Compound; Space group; System; experiment; Method; Result
Cu3La4Sb8; I-42m; -; -; r2SCAN+rVV10; "density 7.29 g/cm³; energy above competing phases -2 meV/atom; cohesive energy 4.33 eV/atom; states at Fermi level 0.34 per eV per atom"
CaNi7Ge12O32; Cm; -; -; r2SCAN+U; "density 5.63 g/cm³; energy above competing phases 87 meV/atom"
Ca2CuO3 (dicalcium cuprate); Immm; -; density 4.21 g/cm³ (single crystal, X-ray density); r2SCAN+rVV10; "density 4.32 g/cm³; energy above competing phases -6 meV/atom; cohesive energy 5.32 eV/atom"
BaMgO2; P3121; -; -; DFT (r2SCAN); "density 4.74 g/cm³; energy above competing phases 56 meV/atom; cohesive energy 5.17 eV/atom"
B2Fe2K2O7; P321; -; -; r2SCAN+U; "density 2.82 g/cm³; energy above competing phases 18 meV/atom"
AsPSiZn; I212121; -; -; r2SCAN+rVV10; "density 4.15 g/cm³; energy above competing phases 7 meV/atom; cohesive energy 3.60 eV/atom"
LiNd(SeO4)2; P-1; -; -; DFT (r2SCAN); "density 4.40 g/cm³; energy above competing phases -7 meV/atom"
GdMn2O5; Pbam; -; density 6.46 g/cm³ (X-ray); DFT (r2SCAN); "density 6.50 g/cm³; energy above competing phases -73 meV/atom; cohesive energy 5.78 eV/atom"
Sb3ZnZr2; P-4m2; -; -; DFT (r2SCAN); "density 7.50 g/cm³; energy above competing phases 5 meV/atom; cohesive energy 4.00 eV/atom; states at Fermi level 0.47 per eV per atom"
Al2B2Co3; Cmmm; -; -; DFT (r2SCAN); "density 6.20 g/cm³; energy above competing phases 46 meV/atom; cohesive energy 5.16 eV/atom; states at Fermi level 0.29 per eV per atom"
CuIrZn; C2/m; -; -; DFT (r2SCAN); "density 13.53 g/cm³; energy above competing phases 66 meV/atom; cohesive energy 4.26 eV/atom; states at Fermi level 0.42 per eV per atom"
Dy4HgSe2; Cmcm; -; -; r2SCAN+rVV10; "density 9.23 g/cm³; energy above competing phases 18 meV/atom; states at Fermi level 0.61 per eV per atom"
BaGaPd2; Pmmn; -; -; DFT (r2SCAN); "density 7.37 g/cm³; energy above competing phases -4 meV/atom; cohesive energy 4.00 eV/atom; states at Fermi level 0.33 per eV per atom"
La2Pd5Zn5; Pmmm; -; -; DFT (r2SCAN); "density 8.70 g/cm³; energy above competing phases 13 meV/atom; cohesive energy 3.65 eV/atom; states at Fermi level 0.55 per eV per atom"
DyO6Pr3; R-3; -; -; DFT (r2SCAN); "density 6.64 g/cm³; energy above competing phases -3 meV/atom"
BiSbO4 (bismuth antimonate); P21/c; -; -; r2SCAN+rVV10; "density 7.77 g/cm³; energy above competing phases 37 meV/atom; cohesive energy 4.35 eV/atom"
AsSe4Te; C2/m; -; -; r2SCAN+rVV10; "density 5.72 g/cm³; energy above competing phases 68 meV/atom; cohesive energy 2.71 eV/atom; states at Fermi level 0.45 per eV per atom"
CaO4Ti2; Cmcm; -; -; DFT (r2SCAN); "density 4.44 g/cm³; energy above competing phases 32 meV/atom; cohesive energy 6.49 eV/atom; states at Fermi level 0.39 per eV per atom"
LaPd2GaSi; P4/nmm; -; -; DFT (r2SCAN); "density 7.89 g/cm³; energy above competing phases -12 meV/atom; cohesive energy 4.85 eV/atom; states at Fermi level 0.66 per eV per atom"
Ge6Os7Zr4; Im-3m; -; -; DFT (r2SCAN); "density 13.00 g/cm³; energy above competing phases -16 meV/atom; cohesive energy 6.54 eV/atom; states at Fermi level 0.05 per eV per atom"
Pt7Sn; Fm-3m; -; -; DFT (r2SCAN); "density 19.50 g/cm³; energy above competing phases 10 meV/atom; cohesive energy 5.56 eV/atom; states at Fermi level 1.17 per eV per atom"
AlHf4In5; Cmmm; -; -; r2SCAN+rVV10; "density 10.26 g/cm³; energy above competing phases 133 meV/atom; cohesive energy 4.55 eV/atom; states at Fermi level 0.41 per eV per atom"
TbOs2; P63/mmc; -; -; DFT (r2SCAN); "density 16.68 g/cm³; energy above competing phases -202 meV/atom; states at Fermi level 0.99 per eV per atom"
CaCu5-type Cu5Y; -; -; -; DFT (r2SCAN); "density 7.74 g/cm³; energy above competing phases -34 meV/atom; cohesive energy 4.13 eV/atom; states at Fermi level 0.47 per eV per atom"
GeRb2Te4Zn; I-42m; -; -; r2SCAN+rVV10; "density 5.09 g/cm³; energy above competing phases -8 meV/atom; cohesive energy 2.90 eV/atom"
SeSi2; Pmmn; -; -; DFT (r2SCAN); "density 3.26 g/cm³; energy above competing phases 169 meV/atom; cohesive energy 4.05 eV/atom"
AgPt2; Pnma; -; -; DFT (r2SCAN); "density 17.44 g/cm³; energy above competing phases 27 meV/atom; cohesive energy 4.75 eV/atom; states at Fermi level 0.74 per eV per atom"
rock-salt holmium antimonide; -; -; -; DFT (r2SCAN); "density 8.15 g/cm³; energy above competing phases -307 meV/atom; states at Fermi level 0.11 per eV per atom"
CrNi12Zn3; P4/mmm; -; -; DFT (r2SCAN); "density 9.00 g/cm³; energy above competing phases 11 meV/atom; cohesive energy 4.07 eV/atom; states at Fermi level 0.78 per eV per atom"
SrCaNi; P21/m; -; -; r2SCAN+rVV10; "density 3.23 g/cm³; energy above competing phases 44 meV/atom; cohesive energy 3.04 eV/atom; states at Fermi level 0.70 per eV per atom"
Cd4MgTe5; I-4m2; -; -; r2SCAN+rVV10; "density 5.37 g/cm³; energy above competing phases 1 meV/atom; cohesive energy 2.58 eV/atom"
HfN2Ta; C2/m; spin polarization neglected; -; DFT (r2SCAN); "density 14.35 g/cm³; cohesive energy 7.44 eV/atom; states at Fermi level 0.206 per eV per atom"